Computed values

Formula & Case & Theory & Remark & Result \\
\hline
AlMe2Cl adsorbed on bare CoSi2(111), ending in a Si-Co-Si trilayer & coverage 0.91 per nm², intact & r2SCAN+rVV10 & not checked against measurements; at best metastable, as a reacted form is lower in r2SCAN+rVV10 & adsorption energy with respect to 1/2 (AlMe2Cl)2(g) -0.68 eV \\
the gas-phase reaction WCl3(OiPr)3 → WCl2(OiPr)3 + Cl & - & a collision-limit estimate on PBE0-D3(BJ) & not checked against measurements; the functionals disagree widely & log₁₀ of the upper-bound high-pressure-limit rate coefficient in s⁻¹ at 200 °C -15.1; log₁₀ of the upper-bound high-pressure-limit rate coefficient in s⁻¹ at 300 °C -9.4; log₁₀ of the upper-bound high-pressure-limit rate coefficient in s⁻¹ at 400 °C -5.4 \\
amorphous In-Ga-Zn oxide (In:Ga:Zn = 3:2:1) & O atom (bonded to 2 In and 2 Zn; to 3 In and 2 Zn without the defect; 3.13 Å from the defect) at interstitial H (charge -1; as a hydroxyl; nearest metals Ga at 2.3 Å, Zn at 2.5 Å, Ga at 2.6 Å, In at 2.8 Å and In at 2.8 Å) & HSE06 on r2SCAN geometries & such values missed their lab check; a learned potential made the glass; metals trap two of the electrons, and in HSE06 such forms are almost never as stable as charge +1; includes a lasting rearrangement of the glass & electric quadrupole coupling constant C_Q of the O-17 nucleus 2.20 MHz \\
aqueous equilibrium [Mn(H2O)6]²⁺ + C2H4O7P2⁴⁻ ⇌ [Mn(C2H4O7P2)(H2O)4]²⁻ + 2 H2O & ligand, in any protonation state: 1-hydroxyethane-1,1-diphosphonate & PBE0-D3(BJ)/SMD//B3LYP-D4 with 12 explicit outer waters & the same calculation in ωB97M-V/SMD missed its lab check; the method's mean absolute error on like measurements is 2.2 log units & log K for binding at 25 °C 15.9 \\
gas-phase reaction CoI(CO)4 → CoI(CO)3 + CO & - & PBE0-D3(BJ) & this method missed its lab check; a ground state's spin is unsure & BDE_298 45.1 kJ/mol; reaction entropy change at 298 K, 1 bar 181 J/(mol K) \\
rutile-type TiO2 with 1 Y and 1 Sb substituted on the Ti sublattice per 8-formula-unit cell & lowest arrangement found, stress-free, space group C2, the ideal rutile cell's axes a ≤ b & LDA & not checked against measurements & cell length a 4.627 Å; b 4.627 Å; unit-cell dimension c 3.031 Å; formula-unit volume 32.44 Å^3; largest departure of a unit-cell angle from 90° 1.1 deg \\
an isolated pair of neutral Cu and Se atoms & lowest electronic state found, relative to the separate atoms & scalar-relativistic LDA & not checked against measurements & E_int at R = 1.2 Å 34.28 eV; E_int at R = 1.3 Å 19.84 eV; E_int at R = 1.4 Å 10.71 eV; E_int at R = 1.5 Å 4.888 eV; E_int at R = 1.6 Å 1.205 eV; E_int at R = 1.8 Å -2.435 eV \\
Mo atom inserted into amorphous TaC & relaxed from the largest voids, mean over sites & r2SCAN & a learned potential made the glass & net Bader charge on Mo in the relaxed resting position 0.84 e; Mo Bader volume at the local minimum 14.1 Å^3; m_Mo at the local minimum 0.0 μ_B; distance from Mo to its nearest neighbor at rest 2.08 Å \\
rutile TiO2 & silicon incorporated on the oxygen sublattice (SiO), in the growth that favours it most, with chemical potentials relative to the elements of -1.65 eV for Si and -3.71 eV for O & r2SCAN with HSE06 band edges & an unsure finite-size correction; not checked against measurements & formation energy in the +6 charge state with the Fermi level at the valence band maximum -15.80 eV; formation energy ΔEf with the Fermi level at the center of the bandgap -5.66 eV \\
a free-standing (101) film of 6 cation layers cut from polar orthorhombic (Pca21) ZrO2 & polar axis c, with 1 × (OH⁻ added on the positive face and H⁺ added on the negative face) per 37 Å² cell & r2SCAN+rVV10 & not checked against measurements & in-plane surface stress τ in the direction of the 5.06 Å cell vector (positive in tension) 0.54 N/m; surface stress component perpendicular to the 5.06 Å axis (positive in tension) 5.00 N/m; magnitude of the surface shear stress along the 5.06 Å cell edge 1.37 N/m \\
the fourth transition state in the aqueous cleavage of the Si-N bond of Si(NH2)2(OH)-NHSiH3 (a cluster model of silicon nitride) by HF with H3PO4 & 3 further explicit waters, etchant at 1 mol/L, its parts already together, associative path; at this point: Si-N breaks & ωB97M-V/SMD//B3LYP-D4 & - & Si–N(leaving group) Wiberg bond index 0.06; intrinsic atomic orbital partial charge on the central silicon atom 1.90 e; leaving-nitrogen IAO charge -1.03 e \\
gas-phase dissociative electron attachment e⁻ + Mg(tBu)Cl → MgCl + tBu⁻ & - & PBE0-D3(BJ)//ωB97X-D3(BJ) & not checked against measurements & thermochemical threshold at 0 K 2.08 eV \\